HSE06 on r2SCAN geometries run on underdense amorphous InGaZnO4 of density 4.75 g/cm³, O atom (bonded to 1 In, 1 Ga and 1 Zn; 3.88 Å from the defect) at an O vacancy (charge +2; the missing O was bonded to 2 In and 1 Ga; nearest metals In at 2.2 Å, Ga at 2.3 Å, Zn at 2.8 Å and In at 3.3 Å) (remark: such values missed their lab check; a learned potential made the glass; includes a lasting rearrangement of the glass) finished: ¹⁷O QCC (C_Q) = 4.70 MHz
LAK on r2SCAN geometries run on amorphous GaZnO_x (Ga/Zn = 1/2), O atom (bonded to 1 Ga and 2 Zn at 1.83 to 1.93 Å), undefected host, quenched structure no. 1 (remark: such values missed their lab check; a learned potential made the glass) finished: ¹⁷O QCC (C_Q) = 4.46 MHz
LAK on r2SCAN geometries run on amorphous In-Ga-Zn oxide (In:Ga:Zn = 5:1:6), O atom (bonded to 2 In and 1 Zn at 1.91 to 2.09 Å), defect-free, quenched sample 4 (remark: such values missed their lab check; a learned potential made the glass) finished: ¹⁷O QCC (C_Q) = 4.88 MHz
LAK on r2SCAN geometries run on amorphous In-Ga-Zn oxide (In:Ga:Zn = 2:1:2), O atom (bonded to 2 In, 1 Ga and 1 Zn; 3.39 Å from the defect) at an O vacancy holding one H (charge -1; as H on metal; the missing O was bonded to 1 In, 1 Ga and 2 Zn; nearest metals Ga at 1.5 Å, In at 1.9 Å, Zn at 2.2 Å, In at 3.0 Å and In at 3.6 Å) (remark: such values missed their lab check; a learned potential made the glass; metals trap two of the electrons, and in HSE06 such forms are almost never as stable as charge +1) finished: ¹⁷O QCC (C_Q) = -1.47 MHz